Computed values

[r²SCAN] NbLiBr₃ (P6₃/mmc, #194) (remark: doubtful): density of states within about 0.2 eV of the Fermi energy = 0.407 states/eV per atom
[r²SCAN] h-Al₂Ti, (001) biaxial strain, ε = -1.5%: density of states within about 0.2 eV of the Fermi energy = 0.370 states/eV per atom
[DFT-LDA] CoAg2Cu (R3m), -3% uniaxial strain along [0001]: density of states within about 0.2 eV of the Fermi energy = 0.791 states/eV per atom, average band velocity magnitude at E_F = 3.785 10⁵ m/s, spin polarisation near the Fermi level = -62.23 %, largest local spin magnetic moment μ_spin = 1.522 μ_B, elastic strain energy = 8.444 meV/atom, σ_uniaxial (tensile > 0) = -6.757 GPa
[GGA-PBEsol] FeMnGe (P6₃/mmc, #194): density of states within about 0.2 eV of the Fermi energy = 0.813 states/eV per atom, spin polarisation near the Fermi level = -2.04 %, largest local spin magnetic moment μ_spin = 2.215 μ_B
[GGA-PBE] Ti2CrS2Se4 (P3m1): density of states within about 0.2 eV of the Fermi energy = 0.402 states/eV per atom, spin polarisation near the Fermi level = 41.31 %, largest local spin magnetic moment μ_spin = 2.914 μ_B
[LDA+SOC] NbYSe₂Te₂ (P6̄m2, #187) (remark: doubtful): density of states within about 0.2 eV of the Fermi energy = 0.992 states/eV per atom
[PW91] Al₂Y (Fd3̄m, #227), (001) biaxial strain, ε = -1%: density of states within about 0.2 eV of the Fermi energy = 0.588 states/eV per atom, elastic strain energy = 2.542 meV/atom, half-trace of the in-plane stress tensor (compression negative) = -1.998 GPa
[WC] Zr₂Hf₂CN₃ (Imm2, #44): density of states within about 0.2 eV of the Fermi energy = 0.267 states/eV per atom